DFT results

With M06-SX, we obtain for a neutral In-on-Ga antisite (In_Ga) (site 4 of 5) in Al2Ga5InP8 in Pm, no. 6 (32-atom supercell) a calculated largest energy gap near the Fermi level of 2.137 eV and a calculated ε(lowest unoccupied) − ε(highest occupied) of 2.137 eV.

Calculations on In substituting for Si in orthorhombic SiSe2 in Ibam (1 in 16) with N12 yield a calculated largest energy gap near the Fermi level of 1.811 eV and a calculated ε(lowest unoccupied) − ε(highest occupied) of 0.000 eV. As measured, undoped SiSe2 (phase not stated) has a band gap of 2.4 eV.

Calculations on CrCoMgS4 in Imma, no. 74 with hybrid DFT (HSE06) yield a calculated largest energy gap near the Fermi level of 1.860 eV, a calculated ε(lowest unoccupied) − ε(highest occupied) of 1.860 eV and a maximum spin magnetic moment on a single atom of 2.938 μ_B.

Calculations on Al4MgO7 in C2/c, no. 15 with DFT (r2SCAN) yield a calculated largest energy gap near the Fermi level of 5.121 eV and a calculated ε(lowest unoccupied) − ε(highest occupied) of 5.121 eV.

Calculations on As substituting for Ga in hexagonal InGaO3 in P63/mmc (1 in 6) with mBJ yield a calculated largest energy gap near the Fermi level of 2.294 eV and a calculated ε(lowest unoccupied) − ε(highest occupied) of 2.294 eV. In experiments on undoped InGaO3 (β-Ga2O3 type, C2/m), the band gap is 3.3 eV (approximate).

With r²SCAN0, we obtain for Bi substituting for Ca in SrCa2As2 in P-3m1 (1 in 12) (remark: doubtful) a calculated largest energy gap near the Fermi level of 1.011 eV, a calculated ε(lowest unoccupied) − ε(highest occupied) of 1.011 eV and a net spin magnetisation per cell of 1 μ_B.

Calculations on a neutral Ni vacancy (V_Ni) in NiN2S2 in C2/m, no. 12 (35-atom supercell) with hybrid DFT (HSE06) (remark: doubtful) yield a calculated largest energy gap near the Fermi level of 0.471 eV and a calculated ε(lowest unoccupied) − ε(highest occupied) of 0.471 eV.

With revM11, we obtain for a neutral S vacancy (V_S) (site 1 of 5) in Mo2W3S5Se5 in Cm, no. 8 (30-atom supercell) a calculated largest energy gap near the Fermi level of 5.230 eV and a calculated ε(lowest unoccupied) − ε(highest occupied) of 5.230 eV.

Calculations on Ir incorporated on the Hf sublattice (Ir_Hf) in HfGeO4 in I41/a, no. 88 (1 out of 10) with hybrid DFT (HSE06) yield a calculated largest energy gap near the Fermi level of 2.172 eV, a calculated ε(lowest unoccupied) − ε(highest occupied) of 2.050 eV, a net spin magnetisation per cell of 1 μ_B and a maximum spin magnetic moment on a single atom of 0.601 μ_B.

Calculations on Pt2SSe in P-4m2, no. 115 with DFT (r2SCAN) yield a calculated largest energy gap near the Fermi level of 0.530 eV and a calculated ε(lowest unoccupied) − ε(highest occupied) of 0.530 eV.

With DFT (LDA), we obtain for a neutral W vacancy (V_W) in WCaO4 in P2/c, no. 13 (24-atom supercell) a calculated largest energy gap near the Fermi level of 1.904 eV and a calculated ε(lowest unoccupied) − ε(highest occupied) of 1.904 eV.

With hybrid DFT (HSE06), we obtain for B substituting for Ga in alpha-Ga2O3 in R-3c (1 in 16) a calculated largest energy gap near the Fermi level of 4.518 eV and a calculated ε(lowest unoccupied) − ε(highest occupied) of 4.518 eV. Experimentally, undoped Ga2O3 (α, corundum, R-3c) has a band gap of 5.1 eV.

Calculations on Sr incorporated on the K sublattice (Sr_K) in Cu2KRb3P2 in Pm, no. 6 (1 out of 6) with r²SCAN+D3(BJ)-ATM yield a calculated largest energy gap near the Fermi level of 1.192 eV and a calculated ε(lowest unoccupied) − ε(highest occupied) of 0.000 eV.

Calculations on Y incorporated on the Ta sublattice (Y_Ta) in wolframite-type TaInO4 (1 out of 4) with HSE12s yield a calculated largest energy gap near the Fermi level of 2.959 eV, a calculated ε(lowest unoccupied) − ε(highest occupied) of 2.177 eV, a net spin magnetisation per cell of 2 μ_B and a maximum spin magnetic moment on a single atom of 0.807 μ_B.

Calculations on Al incorporated on the In sublattice (Al_In) in InNa5S4 in P21/m, no. 11 (1 out of 4) with hybrid DFT (HSE06) yield a calculated largest energy gap near the Fermi level of 3.227 eV and a calculated ε(lowest unoccupied) − ε(highest occupied) of 3.227 eV.

With vdW-DF3-opt2, we obtain for a neutral Zn vacancy (V_Zn) (site 5 of 5) in Zn5Se3Te2 in R3m, no. 160 (40-atom supercell) a calculated largest energy gap near the Fermi level of 0.767 eV and a calculated ε(lowest unoccupied) − ε(highest occupied) of 0.000 eV.